Simulation summary

## GaN, complex of a Mn dopant on a Ga site and a Mg dopant on a Ga site, charge 0, spin 3/2, about Cs symmetry, nucleus: Mn with 4 N at 1.81 to 1.94 Å, part of the defect and with the most spin
HSE results
remark: transition-metal guests' couplings missed their lab check; the orbital term is left out, and may be large
A_iso(⁵⁵Mn): -89.3 MHz
A_aniso(⁵⁵Mn) (A∥ = A_iso + 2A_aniso): -39.1 MHz